Formula  Symmetry  System  Theory  Remark  Result  observed
YAu3  Pmmn  Ga substituting for Au (site 1 of 2), 1 in 24  DFT (r2SCAN)  -  substitutional energy 0.3 eV  -
Ag2Cu7  No. 139  (110) face, 5.8 Å film  DFT (PBEsol)  -  surface energy per unit area 1.5 J m-2  -
hexagonal sodium carbonate  -  -  DFT (r2SCAN)  -  E_form -1.9 eV atom⁻¹  Na2CO3 (β, C2/m): formation enthalpy -270.3 kcal/mol (298 K)
BaMgAu  No. 189  (10-10) face, 21.0 Å film  hybrid DFT (HSE06)  doubtful: it includes the strain energy of another functional's geometry  surface energy per unit area 0.6 J m-2  -
Cd4HgTe5  No. 8  -  DFT (PBEsol)  -  mean atomic volume 34 Å3/atom  -
NaAg2PS4  No. 121  Si substitutional on P, 1 in 4  DFT (r2SCAN)  -  substitutional energy -0.7 eV  -
ScAlN2  No. 10  neutral vacant Al site (site 1 of 2), 48-atom cell  DFT (r2SCAN)  -  average nearest-neighbor outward relaxation at the defect site 0.189 Å; maximum host-atom displacement Δr_max 0.238 Å  -
Nb5BGe3  No. 193  Sb substitutional on Ge, 8.33% Sb  DFT (r2SCAN)  -  DOS within ~0.4 eV of EF 0.482 states/eV per atom  -
Sr6Rh2Ag  P-31m  (10-10) surface, 12.7 Å film  DFT (r2SCAN)  -  surface energy per unit area 0.6 J m-2  -
MgMn2SnO6  No. 146  S substitutional on O (site 1 of 2), 1 in 24  hybrid DFT (HSE06)  -  net spin magnetic moment per cell 32 μB; largest atomic spin magnetic moment 4.346 μB  -
Ni2SnSb  No. 57  (010) face, 10.2 Å film  DFT (LDA)  doubtful: it includes the strain energy of another functional's geometry  surface energy per unit area 1.3 J m-2  -
MgNi2O4  No. 12  neutral F interstitial, 28-atom cell  HISS  -  net spin magnetic moment per cell 7 μB; largest atomic spin magnetic moment 0.918 μB  -
Sr2In3  No. 43  -  PET-OMAD-S (machine-learned potential)  -  bulk modulus 34 GPa  -
Ca2MnI6  -  S substituting for I in a sheet, 1 in 24  DFT (PBEsol)  -  E_vac − E_VBM 5.8 eV  -
Ag2GeSiS4  No. 31  (010) face, 12.8 Å film  DFT (r2SCAN)  -  surface energy per unit area 0.2 J m-2  -
AuAg3  No. 63  (110) face, 9.9 Å film  SevenNet-l3i5 (machine-learned potential)  -  surface energy per unit area 1.0 J m-2  -